Simulation summary

## HfTiSe4 [Pmn21, #31]
HSE06 results
remark: doubtful: it includes the strain energy of another functional's geometry
ΔE_f: -1.2 eV per atom

## MoRuIrO6 [P3m1]
LDA results
remark: doubtful: it includes the strain energy of another functional's geometry
ΔE_f: -1.4 eV per atom